First-principles data

- Zr$_2$AsS (R3m): r2SCAN magnetization M 0.00 μB/atom
- NaC$_6$ (P6/mmm): r2SCAN magnetization M 0.00 μB/atom
- double perovskite InBa$_2$SbO$_6$: r2SCANh magnetization M 0.00 μB/atom
- InY (Cmcm): r2SCAN (remark: the magnetic order is undecided) magnetization M 0.10 μB/atom
- La$_3$As$_2$Te (C2/m): r2SCAN magnetization M 0.00 μB/atom
- ZnInAlTe4 (P2/m): r2SCAN+rVV10 magnetization M 0.00 μB/atom
- InNbHf$_2$ (P4/mmm): r2SCAN+rVV10 magnetization M 0.00 μB/atom
- Ga$_5$Ir$_6$Fe (Immm): r2SCAN magnetization M 0.37 μB/atom
- Pd20Te7 (R-3): r2SCAN+rVV10 magnetization M 0.00 μB/atom
- BaGa2O4 (P63): HSE06 magnetization M 0.00 μB/atom
- ZnTi5N6 (C2/m): PBEsol magnetization M 0.00 μB/atom
- Au$_2$Pd (C2/m): r2SCAN magnetization M 0.00 μB/atom
- RhZn4 (I4/m): r2SCAN magnetization M 0.00 μB/atom
- TaGaSrO$_5$ (C2/c): HSE06 magnetization M 0.00 μB/atom
- Ta$_2$CdN$_3$ (P6$_3$/mcm): r2SCAN magnetization M 0.00 μB/atom
- Th$_3$N$_4$ (trithorium tetranitride) (R$\bar{3}$m): HSE06 magnetization M 0.00 μB/atom
- Sc3MgCu4 (R-3m): r2SCAN magnetization M 0.00 μB/atom
- Zr3V4Fe2 (P-1): r2SCAN magnetization M 0.03 μB/atom
- Ni3Al7 (Im-3m): PBEsol magnetization M 0.00 μB/atom
- Zr3TaC3N (R3m): r2SCAN magnetization M 0.00 μB/atom
- HfCaN$_2$ (R$\bar{3}$m): r2SCAN magnetization M 0.00 μB/atom
- Tl$_2$Te$_3$O$_7$ (P$\bar{1}$): r2SCANh magnetization M 0.00 μB/atom
- Nb$_4$Ca$_3$O$_{12}$F$_2$ (R$\bar{3}$m): HSE06 magnetization M 0.00 μB/atom
- ZnNiU (P$\bar{6}$2m): r2SCAN magnetization M 0.00 μB/atom
- arsenopyrite-type RuSbTe: r2SCAN magnetization M 0.00 μB/atom
- AlY$_3$S$_6$ (Cmc2$_1$): r2SCAN magnetization M 0.00 μB/atom
- TaHf$_4$N$_4$ (I4/m): r2SCAN magnetization M 0.00 μB/atom
- Al$_8$Mn$_4$Th (I4/mmm): r2SCAN magnetization M 0.00 μB/atom
- CuYBaTe$_3$ (Cmcm): r2SCAN+rVV10 magnetization M 0.00 μB/atom
- SnHf$_2$N MAX phase: r2SCAN magnetization M 0.00 μB/atom
- distorted infinite-layer FeCaO$_2$: r2SCAN magnetization M 0.00 μB/atom
- SnPbTe$_2$ (R$\bar{3}$m): r2SCAN magnetization M 0.00 μB/atom